Rh self-diffusion along the Σ11 (113)[1-10] symmetric tilt grain boundary in fcc Rh by RPBE (remark: the same calculation in r2SCAN missed its lab check) => vacancy migration barrier along [1-10] (Rh vacancy) 0.72 eV, vacancy migration barrier along [33-2] (Rh vacancy) 1.57 eV, self-interstitial migration barrier along [1-10] (Rh) 0.61 eV, self-interstitial migration barrier along [33-2] (Rh) 0.85 eV